Calculated properties

BaIn2Sb4 (space group Pnma); r²SCAN; lattice thermal conductivity along a at 300 K by the Boltzmann equation in r2SCAN 0.69 W/(m K); lattice thermal conductivity along b at 300 K by the Boltzmann equation in r2SCAN 1.32 W/(m K); lattice thermal conductivity along c at 300 K by the Boltzmann equation in r2SCAN 0.44 W/(m K); free path beyond which half of the heat is carried at 300 K by the Boltzmann equation in r2SCAN 16.1 nm; mean lattice thermal conductivity with one isotope of each element at 300 K by the Boltzmann equation in r2SCAN 0.82 W/(m K); share of the heat-carrying phonons' scattering that is by four-phonon collisions at 300 K by the Boltzmann equation in r2SCAN 11.8 % [expt.: thermal conductivity = 1.7 W/(m K) (polycrystal, 298 K, ingot sample, total, approximate)]
SmGa3B4O12 (space group R32, #155); r²SCAN; volume 9.7 Å³ per atom
Zn5Ir3 (space group Cmmm, #65); r²SCAN; volume 13.7 Å³ per atom
FeB-type zirconium monogermanide; r²SCAN; product of λ and the phonons' mean square energy in r2SCAN, with any correction for spin-orbit coupling 60 meV²; logarithmic mean energy of the phonons that couple in r2SCAN, with any correction for spin-orbit coupling 18.8 meV